Calculated properties

With DFT-HSE06, we obtain for VCrIr$_3$Mn$_3$ (P$\bar{6}$m2) (remark: doubtful: a missing or small moment may come from starting with too little spin, or none) a lowest optical-branch frequency at the BZ center (negative for an imaginary mode) of -286.1 cm^-1.
Calculations on MnCoTe (F-43m) with DFT-HSE06 (remark: doubtful: the run may have ended in a false, metastable or unconverged electronic or spin state) yield a lowest optical-branch frequency at the BZ center (negative for an imaginary mode) of -300.4 cm^-1.
Calculations on anti-NiAs-type RhB with HISS yield a lowest optical-branch frequency at the BZ center (negative for an imaginary mode) of 218.1 cm^-1.
With DFT-PBEsol, we obtain for VBiO5 (C2/c) (+1.5% biaxial strain in the (001) plane, other dimensions held) a lowest optical-branch frequency at the BZ center (negative for an imaginary mode) of 39.00 cm^-1.
With DFT-HSE06, we obtain for Sr$_2$RhAg (P4/mmm) a lowest optical-branch frequency at the BZ center (negative for an imaginary mode) of 68.66 cm^-1.
Calculations on Cr$_3$WSb$_8$ (P422) ((110) plane strained biaxially by -2.4%) with DFT-r2SCAN yield a lowest optical-branch frequency at the BZ center (negative for an imaginary mode) of 46.84 cm^-1.
With PET-OMAD-S+D3(BJ) (machine-learned potential), we obtain for In$_2$Sb$_2$S$_3$Se$_3$ (R3m) (cell parameters taken from Bi$_2$Sb$_2$S$_3$Se$_3$) a lowest optical-branch frequency at the BZ center (negative for an imaginary mode) of 20.10 cm^-1.
Calculations on Sc2GaInN4 (No. 160) (lattice fixed to that of InGaAl2N4) with DFT-r2SCAN yield a lowest optical-branch frequency at the BZ center (negative for an imaginary mode) of 29.42 cm^-1, a mean high-frequency relative permittivity of 6.115, an orientationally averaged refractive index in the long-wavelength limit of 2.473 and a birefringence n$_∥$ − n$_⊥$ relative to the optic axis of 0.001.
Calculations on Mg$_2$Y$_3$Sc (P4/mmm) (+1.5% strain applied along the [100] axis) with PET-OMAD-S (machine-learned potential) yield a lowest optical-branch frequency at the BZ center (negative for an imaginary mode) of 80.59 cm^-1.
Calculations on B$_3$GaN$_4$ (P3m1) with N12 yield a lowest optical-branch frequency at the BZ center (negative for an imaginary mode) of 161.1 cm^-1.
Calculations on SiC (P3m1) with DFT-PBEsol yield a lowest optical-branch frequency at the BZ center (negative for an imaginary mode) of 163.0 cm^-1.
Calculations on Ca$_3$SeC$_3$ (Cmmm) (ε = +1.5% along [010], all other strain components zero) with vdW-DF-C09 yield a lowest optical-branch frequency at the BZ center (negative for an imaginary mode) of 28.44 cm^-1.
Calculations on EuMn$_2$P$_2$ (P$\bar{3}$m1) with PET-OMat-S (machine-learned potential) yield a lowest optical-branch frequency at the BZ center (negative for an imaginary mode) of 128.2 cm^-1.
Calculations on V7Cr (I4/mmm) (+3% biaxial strain in the (001) plane) with PET-MAD-S 1.6 (machine-learned potential) yield a lowest optical-branch frequency at the BZ center (negative for an imaginary mode) of 146.9 cm^-1.
With DFT-r2SCAN, we obtain for LaPt4Al3 (R-3m) (+1.5% biaxial strain in the (11-20) plane) a lowest optical-branch frequency at the BZ center (negative for an imaginary mode) of 62.92 cm^-1.
Calculations on Sr$_3$CaBr$_8$ (I4/mmm) (-1.5% strain applied along the [001] axis) with DFT-PBEsol yield a lowest optical-branch frequency at the BZ center (negative for an imaginary mode) of 21.60 cm^-1.